Simulation summary

formula; symmetry; method; result; experiment
γ-CuBr; F-43m; hybrid DFT (HSE06); theoretical band gap E_g 2.20 eV; band gap 2.91 eV (γ, 298 K, direct)
BaYAuTe3; #63; DFT (r2SCAN); theoretical band gap E_g 0.92 eV; -
LaTeCl; #129; hybrid DFT (HSE06); theoretical band gap E_g 1.20 eV; -
KAs4O6Cl; #42; vdW-DF3-opt2; theoretical band gap E_g 0.84 eV; -
Ge7Sn-on-SiGe3 heterojunction at a strain of −1.2%; -; DFT (PBEsol); absolute value of the barrier strain 4.08 %; -
Si: the Si(001) surface with 1 Ge and 3 H added, structure a36ece; -; DFT (r2SCAN); total energy change from the initial state -0.37 eV; -
rhombohedral BiI3; R-3; an optimally tuned hybrid with spin-orbit coupling; theoretical band gap E_g 2.13 eV; band gap 1.67 eV
C-face 3C-SiC(111) with a 1:1:1 mixed CN/F/P termination; -; DFT (PBEsol); ΔE_graft 0.550 eV per site; -
SrPbTeO6; P312; hybrid DFT (HSE06); theoretical band gap E_g 3.40 eV; -
CuAl5S8 thiospinel; -; r2SCAN+rVV10; magnetic moment per atom 0.00 μ_B/atom; -
Ca2Mg3ZnN4; #164; DFT (r2SCAN); average volume per atom 12.9 Å³ per atom; -
TlAs2O6; P-31m; hybrid DFT (HSE06); theoretical smallest valence-to-conduction band separation at the same k-point 2.58 eV; -
CeZr2O6; Pmmn; hybrid DFT (HSE06); theoretical smallest valence-to-conduction band separation at the same k-point 4.00 eV; -
La3PbB; #221; DFT (r2SCAN); ΔH_f -0.43 eV atom⁻¹; -
TbThAl4; #191; DFT (r2SCAN); "ΔE vs. competing phases 35 meV atom⁻¹; total density of states (TDOS) at E_F 0.31 per eV per atom"; -
Cs2LiScBr6; #187; r2SCAN+rVV10; average volume per atom 32.4 Å³ per atom; -